DFT results

When Sc5AsSe4 (I4/m) is calculated with DFT (r2SCAN), the net magnetic moment μ is 0.00 μB/atom.
We ran DFT (r2SCAN) on CsHg2Bi (Pnma) and found that its net magnetic moment μ is 0.00 μB/atom.
When Ba3Sc(BO3)3 (R-3) is calculated with DFT (r2SCAN), the net magnetic moment μ is 0.00 μB/atom.
When NaHf3Te6 (C2/m) is calculated with r2SCAN+rVV10, the net magnetic moment μ is 0.00 μB/atom.
We ran DFT (r2SCAN) on TiNb5C5 (C2/m) and found that its net magnetic moment μ is 0.00 μB/atom.
We ran r2SCAN+rVV10 on In7GaP8 (F-43m) and found that its net magnetic moment μ is 0.00 μB/atom.
We ran DFT (r2SCAN) on NaAsTeO6 (P-31c) and found that its net magnetic moment μ is 0.00 μB/atom.
We ran vdW-DF3-opt2 on lead sulphide (PbS) (Cmcm) and found that its net magnetic moment μ is 0.00 μB/atom.
When RbNbSBr4 (C2) is calculated with DFT (r2SCAN), the net magnetic moment μ is 0.00 μB/atom.
When CaCd3Se4 (P-43m) is calculated with r2SCAN+rVV10, the net magnetic moment μ is 0.00 μB/atom.
We ran DFT (r2SCAN) on NaBa3NbO6 (R-3c) and found that its net magnetic moment μ is 0.00 μB/atom.
We ran r2SCANh on Zn4HfTi5O16 (Cm) and found that its net magnetic moment μ is 0.00 μB/atom.
When LiYSc2Te4 (I4/mmm) is calculated with r2SCAN+rVV10, the net magnetic moment μ is 0.00 μB/atom.
When Hf2TaRu5B2 (P4/mbm) is calculated with DFT (r2SCAN), the net magnetic moment μ is 0.00 μB/atom.
We ran DFT (r2SCAN) on AgBSe2 (I-42d) and found that its net magnetic moment μ is 0.00 μB/atom.
We ran r2SCAN+D4 on YB (R-3m) and found that its net magnetic moment μ is 0.00 μB/atom.
When Ag6SiO4(SO4) (I41/amd) is calculated with DFT (r2SCAN), the net magnetic moment μ is 0.00 μB/atom.
We ran DFT (r2SCAN) on TiSn9O20 (C2/m) and found that its net magnetic moment μ is 0.00 μB/atom.
When FeTi4S8 (C2/m) is calculated with DFT (r2SCAN), the net magnetic moment μ is 0.18 μB/atom.
When chalcopyrite cadmium tin arsenide is calculated with HSE06+D3, the net magnetic moment μ is 0.00 μB/atom.
When zinc-blende gallium(III) phosphide is calculated with r2SCAN+rVV10, the net magnetic moment μ is 0.00 μB/atom.
When BeCdSn2As4 (I-4) is calculated with r2SCAN+rVV10, the net magnetic moment μ is 0.00 μB/atom.
When In24Al8AsP31 (R3m) is calculated with r2SCANh, the net magnetic moment μ is 0.00 μB/atom.
We ran r2SCAN+U on ordered Na0.5Li0.5MnFe2P3O12 (P1) and found that its net magnetic moment μ is 0.00 μB/atom.